Calculated properties

amorphous In-Ga oxide (In:Ga = 1:1), 14 O atoms (those within 4 Å of the defect) at an O vacancy holding one H (charge -1; as H on metal; the missing O was bonded to 2 In and 1 Ga; nearest metals Ga at 1.5 Å, In at 1.8 Å, In at 2.3 Å, Ga at 3.0 Å and Ga at 3.3 Å) by r²SCAN (remark: not checked against measurements; a learned potential made the glass; it may ionize in a larger cell; metals trap two of the electrons, and in HSE06 such forms are almost never as stable as charge +1; without the cell's charged background, about 0.2 eV higher per unit of positive charge) => site-averaged initial-state O 1s CLBE shift relative to the same sites without the defect -0.11 eV
H_i defect near the interface of nitrided SiO$_2$ on the (11$\bar{2}$0) face of 4H-SiC, 3.7 Å into the 4H-SiC from interface 1, bonded to 1 C + 1 Si at charge +1, bonded to 3 Si at charge -1 by HISS (remark: one site in one model; shallow levels aren't counted) => favoured charge state with the Fermi energy at the 4H-SiC VBM 1 e, defect charge state with the Fermi level at the conduction band edge of 4H-SiC -1 e